formula	symmetry	case	theory	remark	result
Bi₂BaS₄	Cmcm	lattice fixed to that of SrBi₂S₄	HSE06	-	calculated band gap 1.5 eV
ordered Ba₀.₃₇₅Sr₀.₆₂₅Sn₂	Pm	-	vdW-DF-C09	doubtful: it includes the strain energy of another functional's geometry	ΔEf -0.6 eV/atom